Calculated properties

Task: estimate the HSE06 on r2SCAN geometries result for an O atom (bonded to 1 Ga and 3 Zn at 1.87 to 2.19 Å) in glassy InGaZnO₄ (defect-free, melt-quenched sample 8) (remark: such values missed their lab check; a learned potential made the glass).
Answer: quadrupole coupling C_Q of ¹⁷O 3.51 MHz